First-principles data

bare, distorted (100) surface of cubic TaN, surface Ta atom (bonded to 5 N, and to O of the adsorbate; 0.6 Å below the adsorbate-free surface's top heavy atom; one of 3 alike) beside intact adsorbed Si(OEt)4, coverage 0.65 × 10¹⁴ cm⁻² by PBEsol ΔSCF on r2SCAN+rVV10 geometries (remark: its lab check passed, but had no case like this; the thin slab distorts; the surface is metastable, as it has a lower form; the slab is probably too thin, so it may be 0.4 eV off; its calibration, in a metal, may not carry over) => Ta 4f7/2 BE (vs. EF, one-point calibration to experiment) 23.79 eV
reaction Si2H6* → 2 SiH3* on Co/Si-terminated CoSi(100) precovered with 1.3 iPr-amd per nm², 1.56 nm² cell, iPr-amd: N,N'-diisopropylacetamidinate by r2SCAN+rVV10//rev-vdW-DF2 (remark: the same calculation in rev-vdW-DF2 missed its lab check on clean surfaces' barriers; the barrier may be too high, as the path starts above the reactants' lowest state; the slab's lower magnetic state isn't used) => reverse activation energy relative to the separately adsorbed products 1.97 eV, energy of the activated complex relative to the reactant in the gas phase -1.33 eV
isolated Pd adatom on 2 ML of pseudomorphic Pd on Mo(110) by transition-state theory on RPBE with r2SCAN+rVV10's prefactor (remark: not checked against measurements; the adatom is partly embedded, or the surface buckles under it; probably depends on the cell's size; the added element's arrangement is assumed) => single-path hopping rate in the most favourable direction at 25 °C 580000 s⁻¹, single-path hopping rate in the most favourable direction at 100 °C 1.3e+07 s⁻¹, single-path hopping rate in the most favourable direction at 250 °C 4.3e+08 s⁻¹, single-path hopping rate in the most favourable direction at 400 °C 3.1e+09 s⁻¹
In-Ga-O in the amorphous phase (In:Ga at. ratio 1:1), O atom (bonded to 3 In; 3.30 Å from the defect) at an O vacancy (charge +2; the missing O was bonded to 2 In and 1 Ga; nearest metals In at 2.3 Å, In at 2.4 Å, Ga at 3.3 Å, In at 3.4 Å and In at 3.6 Å) by HSE06 on r2SCAN geometries (remark: such values missed their lab check; a learned potential made the glass) => ¹⁷O quadrupolar coupling constant C_Q 5.99 MHz
the reaction Ru(C2H5)Cp(CO)2* → RuCp(CO)2* + C2H5* on Ru(10-15) precovered with 8.9 O per nm², 1.69 nm² cell by harmonic transition-state theory on r2SCAN+rVV10//rev-vdW-DF2 (remark: the same calculation in rev-vdW-DF2 missed its lab check on clean surfaces' barriers; the layer has a lower arrangement that the search missed; the program warned about an electronic state; the layer rearranges into a higher form than its reference, and a lower one may exist; the search may have missed a lower arrangement of the layer; may be too fast, as any rise to the separated fragments isn't counted) => log10 of the reactive sticking probability at 300 °C, assuming no blocking by the layer 0.0
the reactant complex of the gas-phase protolysis V(N(CH3)2)4 + HCOOH → V(N(CH3)2)3(HCOO) + HN(CH3)2, doublet by r2SCAN-D4//ωB97X-D3(BJ) (remark: not checked against measurements) => ΔH(298 K) relative to separated reactants -46.5 kJ/mol
abstraction reaction Ga(C₂H₅)₃ + NH₂ → Ga(CH₃CH)(C₂H₅)₂ + NH₃ in the gas phase by PBE0-D3(BJ)//ωB97X-D3(BJ) (remark: the same calculation in ωB97M-V missed its lab check on activation energies) => Δ‡H at 298 K (doublet PES, referenced to separated reactants) -28.0 kJ/mol
SnSSe (Se-Sn-S from the bottom) on HfSe₂ bilayer in AbC BcA stacking, stacking listed bottom to top, anions in uppercase, layers strained to a common in-plane lattice constant by DFT-LDA (remark: not checked against measurements) => valence-band maximum (VBM) vs. vacuum above the slab -5.995 eV, CB edge position vs. top vacuum level -5.797 eV
amorphous InGaZnO4, metal atom (of those within 4 Å) whose 1s level changes most at interstitial H (charge +1) by r2SCAN ΔSCF (remark: not checked against measurements; a learned potential made the glass; without the cell's charged background, about 0.2 eV higher per unit of positive charge; some sites include a lasting rearrangement of the glass) => Ga 2p XPS binding-energy shift from the element's average in the defect-free film (mean over 26 Ga-occupied sites) 0.28 eV, lowest Ga 2p binding energy shift among 26 Ga sites with respect to the Ga average in the defect-free film -0.17 eV, Ga 2p chemical shift with respect to the average Ga 2p binding energy in the defect-free film, highest of 26 sites where that atom is gallium 0.65 eV, Ga 2p core-level shift (CLS) averaged over the 18 sites with 4 O as bonded neighbours and referenced to the mean Ga binding energy in the defect-free film 0.32 eV, In 3d XPS binding-energy shift from the element's average in the defect-free film (mean over 13 In-occupied sites) 0.11 eV
a-In–Ga–Zn–O with cation ratio In:Ga:Zn = 3:1:1, O atom (bonded to 2 In, 1 Ga and 1 Zn at 1.89 to 2.39 Å), melt-quench model no. 5, without defects by HSE06 on r2SCAN geometries (remark: such values missed their lab check; a learned potential made the glass) => ¹⁷O quadrupolar coupling constant C_Q 4.58 MHz
α-Al2O3 [R-3c], C on Al's site, charge -1, no free-carrier scattering, 1e20 defects/cm³ by HSE06 (partly with r2SCAN force constants) + T-matrix and Boltzmann transport (remark: the same calculation in r2SCAN missed its lab check on dopants that give free carriers; the defect's scattering is probably a little low) => average inverse relaxation time for phonon-defect scattering at 2 THz 1.0 ns⁻¹, average inverse relaxation time for phonon-defect scattering at 3 THz 5.6 ns⁻¹, average inverse relaxation time for phonon-defect scattering at 4 THz 22 ns⁻¹, average inverse relaxation time for phonon-defect scattering at 6 THz 200 ns⁻¹, average inverse relaxation time for phonon-defect scattering at 8 THz 170 ns⁻¹, average inverse relaxation time for phonon-defect scattering at 12 THz 200 ns⁻¹
ordered Ga₀.₁₂₅Al₀.₈₇₅N [Cm], Br_N, ordered alloy, 4b site with 3 Al and 1 Ga nearest neighbors at an average distance of 1.90 Å by r2SCAN with HSE06 band edges (remark: the host's gap may be too narrow) => transition level ε(+1/+2) measured from the VBM 4.24 eV, transition level ε(+1/+2) measured down from the CBM 0.99 eV, transition level ε(0/+1) measured from the VBM 4.64 eV, transition level ε(0/+1) measured down from the CBM 0.59 eV